{"compound": "amorphous HfO2 surface bearing 6.7 OH groups per nm²", "system": "reaction O-H* + GaMe3 → O-GaMe2* + CH4 (GaMe3 = trimethylgallium) at a full inhibitor layer of aniline (bound by aniline + OH* → C6H6N* + H2O; 4.2 per nm²), 1.19 nm² cell, gas at 10 Pa", "method": "transition-state theory on HSE06-D3(BJ)//r2SCAN+rVV10", "remark": "not checked against measurements; one patch of a glass that a learned potential made; with estimated vibrations", "activation energy for reaction out of the adsorbed state from the Arrhenius equation at 250 °C [eV]": 1.34, "log10(k/s⁻¹) from the adsorbed state at 250 °C": -4.9, "common logarithm of the rate coefficient for the reverse process (per second) at 250 °C": -9.6, "Arrhenius activation energy of the gaseous product's desorption step, 250 °C [eV]": 0.04, "decadic logarithm of the rate constant for release of the gaseous product from the surface in s⁻¹ at 250 °C": 12.2, "log10 of the reactive sticking probability at 250 °C": -16.4}